* Rb₂NaIrO₆ (Fm3̄m, no. 225): evGW0@PBEsol computed smallest direct gap 1.880 eV, median energy of the optical transitions 3.472 eV
* MgK₂ZnF₆ (Fm3̄m, no. 225): DD-PBE0 computed smallest direct gap 11.76 eV
* MgCdSSe (R3m, no. 160), (0001)-plane biaxial strain: -2.25%: HSE computed smallest direct gap 2.252 eV, energy relative to the unstrained cell 8.428 meV/atom, mean in-plane stress, positive in tension -2.250 GPa
* CdZnSeTe (P3m1, no. 156), (0001)-plane biaxial strain: -3%: HSE computed smallest direct gap 0.930 eV, energy relative to the unstrained cell 14.82 meV/atom, mean in-plane stress, positive in tension -2.830 GPa